| crystal | space group | theory | resistivity × MFP, worst axis [×10⁻¹⁶ Ω m²] |
|---|---|---|---|
| ThZn<sub>2</sub> | P6/mmm | r2SCAN meta-GGA | 11.3 |
| Ca<sub>2</sub>Ag<sub>2</sub>Au | C2/m | r2SCAN meta-GGA | 23.3 |
| Ti8Sn2C3N3 | P-3m1 | r2SCAN meta-GGA | 45.6 |
| CaAg8Bi3 | P3m1 | r2SCAN meta-GGA | 40.4 |
| Sr<sub>2</sub>AlSn | P2<sub>1</sub>/m | r2SCAN meta-GGA | 90.2 |
| La<sub>3</sub>Ga<sub>3</sub>Ge<sub>2</sub> | Cmcm | r2SCAN meta-GGA | 31.4 |
| Pd<sub>5</sub>P<sub>2</sub> | C2/c | r2SCAN meta-GGA | 31.6 |
| Y<sub>3</sub>BiTe<sub>2</sub> | Immm | r2SCAN+rVV10 | 18.7 |